DFT results

Compound  Space group  Method  Bulk modulus [GPa]
tetragonal Ac2LiNaO2Te2  P4/nmm  r²SCAN+rVV10  52
trigonal Mg3Se2S  P-3m1  r²SCAN+rVV10  72
trigonal Mo5HfY18O36  P-3  r²SCAN+U  157
monoclinic MoTeO6  P2/c  r²SCAN+U  82
Cm3TaO7  Ama2  DFT (r2SCAN)  133
Hf2TiVTe2  P4mm  r²SCAN+D4  50
C15 Al2Sc  Fd-3m  DFT (r2SCAN)  95
hexagonal PtSrO3  P6_3cm  DFT (r2SCAN)  85